{"compound": "hydrogenated a-SiCN containing 39 atom % H (Si36N22C28H54 supercell)", "system": "reaction Si-CH3 + H2 → Si-H + CH4 of one molecule with one Si-CH3 bond, at one 1.87 Å bond picked as typical, with the attacked Si bonded to 1 H and 3 C, and the leaving C to 3 H and 1 Si at angles of 105°, 113° and 114° to the bond, at the transition state", "method": "r2SCAN+rVV10", "remark": "the glass is a bond-switching model; other bonds change too", "imaginary wavenumber with the rest of the glass held still [cm-1]": 1296, "distance from the attacked Si to the leaving C [Å]": 2.18, "distance from the attacked Si to the molecule's attacking H [Å]": 1.75, "distance from the molecule's attacking H to the transferred H [Å]": 1.10, "distance from the leaving C to the transferred H [Å]": 1.37}